Computed values

Crystal & Space group & Case & Theory & E_f [eV/atom] \\
\hline
rhombohedral Sr5Cr2C6 (strontium chromium carbide) & No. 166 & - & PBE & 0.6 \\
monoclinic Sc2InN3 (scandium indium nitride) & No. 12 & ordered C2/m structure with 44% unlike-atom pairs & PBE & -1.1 \\